Computed values

When Li₄Ta₄Co₄NiGe₅ (I-4) is calculated with r2SCAN meta-GGA, the mass density is 9.64 g/cm3, the decomposition energy (negative if stable) is 51 meV/atom and the cohesive energy per atom is 4.88 eV per atom.
We ran r2SCAN meta-GGA on Zn₄Ga₂As₃I₅ (Pmm2) and found that its mass density is 5.07 g/cm3, its decomposition energy (negative if stable) is 49 meV/atom and its cohesive energy per atom is 2.40 eV per atom.